DFT results

According to rev-vdW-DF2, the dissociation of adsorbed SiClN(CH3)2 into adsorbed N(CH3)2 and SiCl on the Si-terminated CoSi2(111) surface has a d(N–Si) at the transition state for the bond being cleaved of 2.47 Å, a magnitude of the imaginary vibrational wavenumber at the saddle point, slab kept rigid of 76 cm-1, a net atomic Bader charges summed over the adsorbate in the transition state of -0.48 e and a ΔZPE‡ (forward) of -0.04 eV.
At the transition-state theory on HSE06-D3(BJ)//r²SCAN+rVV10 level, the reaction B2H6(g) → BH3* + BH3* (dissociative adsorption; the two halves go to opposite ends of two neighbouring dimers) at whichever two nearby dimer atoms give the lowest path (bare Si and bare Si) on clean Si(001) 2×1 (lateral cell area of 2.36 nm²) (remark: r2SCAN+rVV10 missed its lab check on barriers) shows a log10 of the reaction rate per free site in s⁻¹ from the gas at 1 Torr and 400 °C of 3.0, a log10 of the reaction rate per free site in s⁻¹ from the gas at 1 Torr and 600 °C of 2.8, a log10 of the reaction rate per free site in s⁻¹ from the gas at 1 Torr and 800 °C of 2.8, a log10 of the reaction rate per free site in s⁻¹ from the gas at 1 Torr and 1000 °C of 2.8, a decadic logarithm of the kinetic constant in 1/s for an intermediate crossing the barrier at 400 °C of 7.6 and a decadic logarithm of the kinetic constant in 1/s for an intermediate crossing the barrier at 600 °C of 8.9.
At the DFT-HSE06 level, nitrogen incorporated in place of oxygen in a low-density amorphous InGaZnO4 network (mass density 5.24 g/cm³) (avg. of 3 sites, 2 Ga + 2 Zn around the defect anion, E_F = E_CBM, vs. ½N2 and ½O2) (remark: a learned potential made the glass; not checked against measurements, and a related check on crystals missed) shows an E^f (q = -1) of 3.72 eV.
At the B2GP-PLYP-D3(BJ)//ωB97X-D3(BJ) level, gaseous SnMe3(OMe) (name: methoxotrimethyltin) (remark: not checked against measurements) shows a vertical IP of 9.25 eV and an adiabatic ionisation energy of 8.64 eV.
At the RPBE//rev-vdW-DF2 level, the reaction TaH3Cp2* → TaH2Cp2* + H* on Si-terminated TaSi2(10-12) (remark: it probably has a faster way to split) shows an activation barrier relative to the adsorbed reactant of 0.34 eV and a saddle-point energy with respect to the gaseous reactant of 0.32 eV.
According to rev-vdW-DF2, CH3 adsorbed on Si-terminated hexagonal MoSi2(10-11) (remark: this method missed its lab check on binding energies) has a harmonic free energy of adsorption at 10 Pa and 200 °C of -1.24 eV, a harmonic free energy of adsorption at 10 Pa and 300 °C of -1.00 eV and a harmonic free energy of adsorption at 10 Pa and 400 °C of -0.77 eV.
According to DD-PBE0 on HSE06 geometries, the V(N)–C(N) pair in beta-Si3N4 (P63/m, no. 176) (charge -1, spin 1/2, on the N site with 3 Si at a mean 1.73 Å and the N site with 3 Si at a mean 1.74 Å, about Cs symmetry, nucleus: N with 3 Si at 1.72 to 1.78 Å, 4.55 Å from the atom with the most spin) has an isotropic hyperfine parameter A_iso of ¹⁴N of 17.9 MHz, a ¹⁴N anisotropic hyperfine constant b (A∥ = a + 2b) of 2.52 MHz, a C_Q(¹⁴N) of -2.31 MHz and a Voronoi spin population of the atom of 0.051 electrons.
According to DFT (LDA), rutile TiO2 with 1 Al for Ti and 1 interstitial H in 8 formula units (lowest arrangement found, (110) film at -2% biaxial strain, space group P1, the ideal rutile cell's axes a ≤ b) (remark: not checked against measurements; the cell is polar, so this may be a frozen ferroelectric's response; undoped rutile TiO2 comes out much too soft; includes local shifts around the defects) has an ionic polarization calculated from formal charges of 11.8 μC cm⁻².